DFT results

CaCo2O4 (#62), temperature: 300, grain: 20 / Boltzmann equation in PET-MAD, on a structure that the potential relaxed and DFT didn't / mean LTC in 20 nm grains at 300 K from Boltzmann transport calculations using a machine-learned force field 9.03 W/m·K
Y5Pb3 (P63/mcm), (10-12) surface / r2SCAN / surface energy 1.02 J m-2
calcium dihydrogen arsenate (#2) / r²SCAN+rVV10 / B_0 49 GPa
Cr4Cu3LaO12 (#204) / r²SCANh / V/N 9.7 Å³ per atom
Tb2Cr2C3 (C2/m) / r2SCAN / width of the hyperbolic energy window 0.00 eV / CIE 1976 a,b chroma 1 / CIE L* 70 / a* (CIE 1976 L*a*b*) 1 / CIELAB yellow-blue coordinate b* 0.0 / lowest principal plasma energy 1.59 eV
N3TaZn2 (#36) / strained cells' stresses (r²SCAN) / longitudinal modulus M passed to AMSET 237 GPa
GaLaTe2 (#11) / perturbation theory (r²SCAN) / ε_∞ (AMSET input) 13.6
BiGa2S4 (P4/nnc) / r²SCANh / enthalpy of formation -0.73 eV/atom
kesterite copper zinc tin sulfide, temperature: 300 / Boltzmann equation in PET-MAD, on a structure that the potential relaxed and DFT didn't / direction-averaged lattice thermal conductivity at 300 K from the phonon BTE with a machine-learning interatomic potential 6.61 W/m·K / MLIP-BTE lattice thermal conductivity κ_L in the best-conducting direction at 300 K 6.84 W/m·K / lattice thermal conductivity along the least conductive direction at 300 K (BTE, machine-learned potential) 6.49 W/m·K / MLIP-based Boltzmann-transport lattice thermal conductivity anisotropy (highest/lowest direction) at 300 K 1.05 / orientation-averaged phonon thermal conductivity at 300 K excluding phonon-isotope scattering (BTE with MLIP force constants) 6.66 W/m·K / MLIP-BTE average phonon linewidth normalized by frequency at 300 K 2.55 %; vs observed: thermal conductivity 4.72 W/(m K) (300 K)
Ba5Si8O21 (C2/c), start: r²SCAN, carriers: holes / G₀W₀@r²SCAN (remark: or more) / hole mass m_h at the G_0W_0 level (max. over directions) 50 mₑ
Zr2Te3 (C2/m), (010) surface / r2SCAN / E_vac − E_F 4.35 eV
AsSbSe3 (#14) / r²SCAN, on the structure from r²SCANh, of the electrons alone, at long wavelengths / n (r²SCAN) 2.774 / birefringence Δn (r2SCAN) 0.657
orthorhombic ZnSnN2 (Pna21) / an optimally tuned hybrid (PBE-based) / tuned short-range exact-exchange admixture 19.2 % / Wannier spread Ω of the orbital used for tuning 1.58 Å²
Ag2FeSnSe4 (I-42m), temperature: 300 / Boltzmann equation in PET-OMat, on a structure that the potential relaxed and DFT didn't / MLIP-BTE average phonon linewidth normalized by frequency at 300 K 6.33 % / coherence fraction κ_C/κ_L at 300 K (MLIP, BTE) 8.30 % / four-phonon scattering fraction for heat-carrying phonons at 300 K (BTE, MLIP) 30.8 % / phonon mean free path at 50% cumulative lattice thermal conductivity at 300 K (BTE, machine-learning potential) 50.0 nm
Ba2Bi2Sn (#71) / r²SCAN+rVV10 / second-highest principal plasma energy divided by the highest 0.63 / solar absorptance α_s (flat surface) 53 % / visible light transmittance of a film 200 nm thick 0.00 % / localised surface plasmon Q factor (−ε_1/ε_2) for 555 nm light 0.00 / 555 nm reflectivity 49 % / absolute reflectance anisotropy between polarizations at 555 nm 35 points
C8TaTi7 (#225) / r²SCAN, from the optical spectrum / Drude plasma energy ħω_p 4.50 eV